Calculated properties

orthorhombic ordered Hf0.25Zr0.25Ti0.5O2 (#21) by PBE (remark: doubtful: the cell and its end members may not have kept one structure) → alloy formation enthalpy from the I-4m2 parent compounds ZrTiO4 and HfTiO4 0.559 meV/atom